Within r2SCAN+U, K$_{2}$Cu$_{3}$Ge$_{5}$O$_{14}$ (P$\bar{1}$) is found to have a K$_{0}$ of 62 GPa.

Ca$_{2}$Cu$_{2}$Si (Immm) was studied in r2SCAN, where its K$_{0}$ equals 62 GPa.

AgRh(SO$_{4}$)$_{2}$ (C2/m) was studied in r2SCAN+rVV10, where its K$_{0}$ equals 66 GPa.

Th$_{2}$SbN$_{2}$ (I4/mmm) was studied in r2SCAN, where its K$_{0}$ equals 77 GPa.